Calculations on Si on In's site next to Zn on In's site in bixbyite In2O3 (Ia-3) (charge +1, spin 1/2, on the In site with 6 O at a mean 2.19 Å and the In site with 6 O at a mean 2.19 Å, about C1 symmetry, nucleus: Zn with 5 O at 2.03 to 2.21 Å, part of the defect, 4.54 Å from the atom with the most spin) with r2SCAN on HSE06 geometries (remark: a lower, rearranged state exists) yield a CQ(⁶⁷Zn) of -15.8 MHz and a net spin within the atom's Voronoi cell of 0.000 electrons.

With r2SCAN-D4//ωB97X-D3(BJ), we obtain for the gas-phase ion-pair formation e⁻ + PMe2(NEtMe) → PMe2⁻ + NEtMe⁺ (rearranged) + e⁻ (remark: not checked against measurements) an Eth (thermochemical, 0 K) of 7.50 eV.